{"compound": "Mo", "space_group": "Im-3m, cubic", "system": "Sᵢ diffusion, under 1 bar each of H2S and H2, as if the solution stayed dilute and no compound formed", "method": "r2SCAN + harmonic transition-state theory", "remark": "not checked against measurements; the barrier differs much at the rougher settings that chose the path", "log₁₀[Φ/(atoms m⁻¹ s⁻¹)] at 100 °C": -40.6, "log₁₀[Φ/(atoms m⁻¹ s⁻¹)] at 400 °C": -14.1, "log₁₀[Φ/(atoms m⁻¹ s⁻¹)] at 800 °C": -1.7}
{"compound": "N1 Ti1", "space_group": "Fm-3m, cubic", "system": "Oᵢ diffusion, under 1 bar each of H2O and H2, as if the solution stayed dilute and no compound formed", "method": "r2SCAN+rVV10 + harmonic transition-state theory on rescaled r2SCAN geometries and vibrations", "remark": "not checked against measurements", "log₁₀[Φ/(atoms m⁻¹ s⁻¹)] at 100 °C": -54.5, "log₁₀[Φ/(atoms m⁻¹ s⁻¹)] at 400 °C": -21.1, "log₁₀[Φ/(atoms m⁻¹ s⁻¹)] at 800 °C": -5.4}
{"compound": "Ir", "space_group": "Fm-3m, cubic", "system": "Cᵢ diffusion, under 1 bar each of CH4 and H2, as if the solution stayed dilute and no compound formed", "method": "r2SCAN+rVV10 + harmonic transition-state theory on rescaled r2SCAN geometries and vibrations", "remark": "the same calculation in r2SCAN missed its lab check on diffusivities", "log₁₀[Φ/(atoms m⁻¹ s⁻¹)] at 100 °C": -42.7, "log₁₀[Φ/(atoms m⁻¹ s⁻¹)] at 400 °C": -11.3, "log₁₀[Φ/(atoms m⁻¹ s⁻¹)] at 800 °C": 3.6}
{"compound": "RuAl", "space_group": "Pm-3m", "system": "O migration by the interstitial mechanism, under 1 bar each of H2O and H2, as if the solution stayed dilute and no compound formed", "method": "PBEsol + harmonic transition-state theory on rescaled r2SCAN geometries and vibrations", "remark": "not checked against measurements", "log₁₀[Φ/(atoms m⁻¹ s⁻¹)] at 100 °C": -22.3, "log₁₀[Φ/(atoms m⁻¹ s⁻¹)] at 400 °C": -3.1, "log₁₀[Φ/(atoms m⁻¹ s⁻¹)] at 800 °C": 5.9}